HSE06 + one-dimensional multiphonon theory run on β-Si₃N₄ in P6₃/m, complex of a silicon-on-nitrogen antisite and magnesium replacing silicon, N site surrounded by 3 Si atoms averaging 1.73 Å away, m_tot(q = +1) = 0 μB, m_tot(q = 0) = 1 μB (remark: other routes probably dominate; such values missed their lab check badly, and real capture can be far faster) finished: direct NMP electron capture cross section, 300 K, charge state +1 = 7.8e-21 cm², direct NMP electron capture cross section, 150 K, charge state +1 = 3.9e-21 cm², direct NMP electron capture cross section, 450 K, charge state +1 = 2.4e-20 cm², nonradiative electron capture coefficient at 300 K, direct multiphonon emission, for a center initially in charge state +1 = 1.1e-13 cm³/s, activation energy of the electron capture cross-section near 300 K, charge state +1 = 0.05 eV, hole-capture cross section of the 0 charge state at 300 K, direct multiphonon process = 1.4e-24 cm²
HSE06 + one-dimensional multiphonon theory run on 4H-SiC in P63mc, Ge on Si's site next to interstitial H, on the quasi-cubic site of Si, net spin 0 μB at charge +1 and 1 μB at charge 0, in a metastable form at charge +1 (remark: one charge is never the lowest (negative U); one vibration describes it poorly; such values missed their lab check badly, and real capture can be far faster) finished: hole-capture cross section of the 0 charge state at 300 K, direct multiphonon process = 3.1e-16 cm², hole-capture cross section of the 0 charge state at 150 K, direct multiphonon process = 4.2e-16 cm², hole-capture cross section of the 0 charge state at 450 K, direct multiphonon process = 2.6e-16 cm², Cp (300 K, direct multiphonon capture, defect charge q = 0 before capture) = 2.8e-09 cm³/s, Ea(σp) near 300 K, q = 0 before capture = -0.01 eV
DD-r2SCAN + one-dimensional multiphonon theory with HSE06 coupling run on bixbyite In2O3 in Ia-3, vacancy of In next to a vacancy of O, on the In site with 6 O neighbours at a mean 2.19 Å, net spin 1 μB at charge +2 and 0 μB at charge +1 (remark: one charge is never the lowest (negative U); the host also self-traps holes; from an extrapolated curve; the repulsion is overstated; such values missed their lab check badly, and real capture can be far faster) finished: hole-capture cross section of the +1 charge state at 300 K, direct multiphonon process = 1.1e-21 cm²
r2SCAN + one-dimensional multiphonon theory with HSE06 coupling run on monoclinic ZrO2 in P21/c, Ir on Zr's site, net spin 1 μB at charge -2 and 0 μB at charge -3 (remark: one charge is never the lowest (negative U); such values missed their lab check badly, and real capture can be far faster) finished: direct NMP electron capture cross section, 300 K, charge state -2 = 4.9e-19 cm²